Simulation summary

InGaZnO4 (space group P2/m), Sb on Ga's site, Ga and Zn ordered in rows, charge +1, spin 1/2, about Cs symmetry, nucleus: O with 1 Ga at 1.91 Å, 2 Zn at 2.06 Å and 1 Sb at 2.15 Å, 2.15 Å from the atom with the most spin by PBEsol on HSE06 geometries (remark: this charge is never the stable one) → isotropic ¹⁷O HFCC -65.7 MHz, ¹⁷O anisotropic HFCC A_aniso (A∥ = A_iso + 2A_aniso) -9.29 MHz, ¹⁷O nuclear quadrupole coupling e²Qq/h -2.30 MHz, site spin magnetisation (Voronoi-cell integration) 0.067 electrons
α-quartz SiO2 (space group P3221), interstitial Si, charge +3, spin 1/2, about C1 symmetry, nucleus: O with 3 Si at 1.71 to 1.77 Å, 1.77 Å from the atom with the most spin by r²SCAN on HSE06 geometries (remark: this charge is never the stable one; in a test radical the isotropic part was over 25% off the all-electron value) → isotropic ¹⁷O HFCC -80.6 MHz, ¹⁷O anisotropic HFCC A_aniso (A∥ = A_iso + 2A_aniso) -10.3 MHz
alpha-aluminium oxide, N_{O}-V_{O} pair, charge 0, spin 1/2, about C1 symmetry, nucleus: O with 4 Al at 1.88 to 2.00 Å, 1.94 Å from the atom with the most spin by PBEsol on HSE06 geometries → isotropic ¹⁷O HFCC -28.4 MHz, ¹⁷O anisotropic HFCC A_aniso (A∥ = A_iso + 2A_aniso) -4.24 MHz, ¹⁷O nuclear quadrupole coupling e²Qq/h 2.77 MHz, site spin magnetisation (Voronoi-cell integration) 0.031 electrons
monoclinic zirconium oxide (space group P21/c, no. 14), C_{O}, charge +1, spin 1/2, on the O site with 3 Zr at a mean 2.09 Å, about C1 symmetry, nucleus: O with 3 Zr at 2.05 to 2.13 Å, 2.72 Å from the atom with the most spin by r²SCAN on HSE06 geometries (remark: this charge is never the stable one; in a test radical the isotropic part was over 25% off the all-electron value) → isotropic ¹⁷O HFCC -14.8 MHz, ¹⁷O anisotropic HFCC A_aniso (A∥ = A_iso + 2A_aniso) -6.58 MHz
monoclinic hafnium dioxide, Co_{i}, charge +1, spin 1, about Ci symmetry, nucleus: O with 1 Co at 2.04 Å and 3 Hf at 2.11 to 2.15 Å, 2.04 Å from the atom with the most spin, mean of 2 alike by DFT-HSE06 → isotropic ¹⁷O HFCC -16.7 MHz, ¹⁷O anisotropic HFCC A_aniso (A∥ = A_iso + 2A_aniso) -3.38 MHz, ¹⁷O nuclear quadrupole coupling e²Qq/h 1.94 MHz, ηQ 0.71, site spin magnetisation (Voronoi-cell integration) 0.026 electrons, Ns↑ − Ns↓ in the atom's PAW sphere 0.004 electrons
wurtzite ZnO (space group P63mc), Cu on Zn's site next to F on O's site, charge +1, spin 1/2, about Cs symmetry, nucleus: O with 1 Cu at 1.90 Å and 3 Zn at 1.99 to 2.00 Å, 1.9 Å from the atom with the most spin by DFT-HSE06 → isotropic ¹⁷O HFCC -41.0 MHz, ¹⁷O anisotropic HFCC A_aniso (A∥ = A_iso + 2A_aniso) -17.4 MHz, ¹⁷O nuclear quadrupole coupling e²Qq/h -2.28 MHz, ηQ 0.02, site spin magnetisation (Voronoi-cell integration) 0.098 electrons, Ns↑ − Ns↓ in the atom's PAW sphere 0.005 electrons